Calculated properties

[TASK] tetragonal Ta2AuAl [No. 99]: near-Fermi-level density of states (DOS, window half-width ≈ 0.2 eV) = 0.448 states/eV per atom, average band velocity magnitude at E_F = 4.412 10⁵ m/s
[r²SCAN] tetragonal Pd4AuCu [No. 123], (110) facet, 11.7 Å thin film: near-Fermi-level density of states (DOS, window half-width ≈ 0.2 eV) = 1.230 states/eV per atom
[HSE] Ti3Ir2Zn3 [P-62m], (10-10) surface, 6.0 Å film: near-Fermi-level density of states (DOS, window half-width ≈ 0.2 eV) = 0.520 states/eV per atom
[r²SCAN] trigonal Hf2TaC2N [No. 156]: near-Fermi-level density of states (DOS, window half-width ≈ 0.2 eV) = 0.249 states/eV per atom
[optB86b-vdW] tetragonal Hf3Fe2In [No. 123]: near-Fermi-level density of states (DOS, window half-width ≈ 0.2 eV) = 0.700 states/eV per atom
[GGA-PBEsol] tetragonal HfZrAuAg [No. 99]: near-Fermi-level density of states (DOS, window half-width ≈ 0.2 eV) = 0.515 states/eV per atom, average band velocity magnitude at E_F = 4.778 10⁵ m/s, Hill shear modulus = 61.18 GPa, E_VRH = 160.0 GPa, single-crystal elastic constant C11 = 185.5 GPa, single-crystal elastic constant C12 = 117.8 GPa
[r²SCAN] Mg6AuBi2 [P-62m], (10-10) surface, 13.2 Å film: near-Fermi-level density of states (DOS, window half-width ≈ 0.2 eV) = 0.126 states/eV per atom
[GGA-PBEsol] Ni5GeAs2, thin film exposing the (001) face, film thickness ~11 Å, plane indexed on the ordered lattice, Sb replacing the outermost As atoms: near-Fermi-level density of states (DOS, window half-width ≈ 0.2 eV) = 0.621 states/eV per atom
[GGA-PBEsol] tetragonal CoPd4Al5 [No. 123], (110) facet, 8.5 Å thin film: near-Fermi-level density of states (DOS, window half-width ≈ 0.2 eV) = 0.388 states/eV per atom, electron spin polarization in an energy window around E_F = -7.81 %, maximum atom-resolved spin moment = 0.505 μ_B
[HSE] hexagonal Y3PtIn5 [No. 189], (10-10) facet, 19.2 Å thin film: near-Fermi-level density of states (DOS, window half-width ≈ 0.2 eV) = 0.351 states/eV per atom
[r2SCAN+SOC] orthorhombic LaSc2Ga4 [No. 71], (010) facet, 8.3 Å thin film: near-Fermi-level density of states (DOS, window half-width ≈ 0.2 eV) = 0.839 states/eV per atom
[HISS] tetragonal MgWRh2 [No. 123]: near-Fermi-level density of states (DOS, window half-width ≈ 0.2 eV) = 0.484 states/eV per atom, average band velocity magnitude at E_F = 6.788 10⁵ m/s
[HSE] cubic TaMo3 [No. 225], (110) facet, 8.9 Å thin film (remark: doubtful): near-Fermi-level density of states (DOS, window half-width ≈ 0.2 eV) = 0.574 states/eV per atom
[HSE12s] Sc3Zr, thin film exposing the (0001) face, about 8 Å thick, with lutetium in place of the outermost scandium: near-Fermi-level density of states (DOS, window half-width ≈ 0.2 eV) = 1.171 states/eV per atom
[HSE] tetragonal Zr4IrGa [No. 97], (100) facet, 13.2 Å thin film: near-Fermi-level density of states (DOS, window half-width ≈ 0.2 eV) = 0.728 states/eV per atom
[SOGGA] orthorhombic Ba5ZnIn2 [No. 55], (010) facet, 21.2 Å thin film: near-Fermi-level density of states (DOS, window half-width ≈ 0.2 eV) = 0.885 states/eV per atom
[HSE12] orthorhombic TiCo [No. 63], (001) facet, 6.0 Å thin film: near-Fermi-level density of states (DOS, window half-width ≈ 0.2 eV) = 0.328 states/eV per atom
[r2SCAN+rVV10] orthorhombic Pd2Ni [No. 71], (110) facet, 10.8 Å thin film: near-Fermi-level density of states (DOS, window half-width ≈ 0.2 eV) = 0.799 states/eV per atom, electron spin polarization in an energy window around E_F = -65.46 %, maximum atom-resolved spin moment = 1.197 μ_B
[GGA-PBEsol] MgRuO4, (001) film, about 10 Å thick (on the ordered crystal's own axes), with S for the outermost O (remark: doubtful: the cells may be in different spin or electronic states, so their differences needn't come from the stated change): near-Fermi-level density of states (DOS, window half-width ≈ 0.2 eV) = 0.403 states/eV per atom
[r²SCAN] tetragonal Ti2NbZn [No. 139], (100) facet, 5.9 Å thin film: near-Fermi-level density of states (DOS, window half-width ≈ 0.2 eV) = 1.193 states/eV per atom
[vdW-DF-cx] monoclinic Hf2TaS4Se2 [No. 12], isolated sheet, 3-layer stack: near-Fermi-level density of states (DOS, window half-width ≈ 0.2 eV) = 0.342 states/eV per atom
[HSE06+D3(BJ)] orthorhombic LaTe2S [No. 63], isolated sheet, 2-layer stack: near-Fermi-level density of states (DOS, window half-width ≈ 0.2 eV) = 0.141 states/eV per atom
[HSE] tetragonal trinickel boride (Ni3B) [No. 82], (100) facet, 8.3 Å thin film: near-Fermi-level density of states (DOS, window half-width ≈ 0.2 eV) = 0.399 states/eV per atom
[GGA-PBEsol] hexagonal CaCuSn [No. 189], (10-10) facet, 12.7 Å thin film: near-Fermi-level density of states (DOS, window half-width ≈ 0.2 eV) = 0.540 states/eV per atom